Simulation summary

We ran HSE06 on the C_{i}^{0} defect in VTiCN (R3m) (supercell of 32 atoms) and found that its density of states within about 0.4 eV of the Fermi energy is 0.304 states/eV per atom.

We ran GAM on N substituting for O (site 1 of 4) in CoP2O7 (C2) (1 in 21) (remark: doubtful: the moment doesn't fit the electron count, so bands are partly filled on this k-mesh) and found that its net spin magnetisation per cell is 10.94 μB and its highest spin moment of any atom is 2.547 μB.

When the (100) surface plane of BaPt4Si4 (I4/m) (16.9 Å thick) is calculated with MACE-MPA-0 (machine-learned potential), the E_surf is 1.2 J/m².

When a neutral Yb vacancy in YbAl2Ge2 (P-3m1) (30-atom cell) is calculated with PBEsol (remark: doubtful), the density of states within about 0.4 eV of the Fermi energy is 2.175 states/eV per atom.

We ran SevenNet-0 (machine-learned potential) on In6Ga6PN9As2 (Pm) (near configuration) and found that its defect pairing energy (negative when pairing is favourable) is -0.427 eV.

When Au3Sb2 (P-3m1) is calculated with PBEsol+D3(BJ), the density of states within about 0.2 eV of the Fermi energy is 0.398 states/eV per atom.

We ran PBEsol on Zn2SiF8 (C2/m) and found that its CBM effective mass is 0.51 m₀.

We ran r2SCAN-L on the (10-11) surface of PtNi2Ge4 (R-3m) (9.8 Å film) and found that its density of states within about 0.2 eV of the Fermi energy is 0.447 states/eV per atom.

We ran r²SCAN on vanadium incorporated on the strontium sublattice in antiferrodistortive SrTiO3 (site fraction 1/8) and found that its net spin magnetisation per cell is 3 μB.

We ran PBEsol on the (11-20) surface plane of ordered In0.5Ga0.5P0.75As0.25 (P3m1) (6.0 Å thick) and found that its electron affinity (EA) is 4.5 eV.

We ran PBEsol+D3(BJ) on Li4SiGeS6 (Cm) and found that its mean atomic volume is 19 Å^3/atom.

We ran r²SCAN on Ti3Fe2In (P4/mmm) and found that its unit-cell parameter a is 2.915 Å, its c-axis length is 10.51 Å, its calculated density is 6.881 g/cc, its mean nearest-neighbour distance is 2.604 Å and its average distance d_avg from In to the 12 nearest atoms is 3.022 Å.